Simulation summary

amorphous oxide of Ga and Zn in the atomic ratio 5:1, O atom (neighbours Ga at 1.84 Å (which has 4 O), Ga at 1.87 Å (4 O), Ga at 1.97 Å (5 O); 3.14 Å from the defect) at an O vacancy (charge +2; the missing O was bonded to 3 Ga; nearest metals Ga at 1.5 Å, Ga at 2.0 Å, Ga at 2.8 Å, Ga at 3.0 Å and Ga at 3.4 Å) / r2SCAN with a full core hole (remark: such values missed their lab check; a learned potential made the glass) / O K-edge NEXAFS onset shift referenced to the same atom without the defect -0.49 eV / ΔE_centroid (O K-edge XAS, relative to the same atom without the defect) 0.26 eV